{"formula": "Y-Ni-Li compound YNiLi", "sg": "Pmma", "case": "in the unit cell of YNiCu", "xc": "r2SCAN", "average nearest-neighbor distance ⟨d_NN⟩ [angstrom]": 2.468, "avg. NN distance at the Li site (3 neighbors) [angstrom]": 2.364}
{"formula": "SnReSe4 (tin rhenium selenide)", "sg": "C2/m", "xc": "HSE06", "DOS near E_F (about ±0.2 eV) [states/eV per atom]": 0.241, "degree of spin polarisation around E_F [%]": 39.65, "largest single-site spin moment (m_max) [μB]": 2.080}
{"formula": "Ti5Se4", "sg": "I4/m", "case": "at 5 GPa", "xc": "r2SCAN", "atomic volume [Å³/atom]": 17.3}
{"formula": "Cs3AuGe4", "sg": "Pmmn", "xc": "PBEsol", "remark": "doubtful", "directional harmonic mean hole mass ⟨1/m_h*⟩⁻¹ [m_e]": 0.398}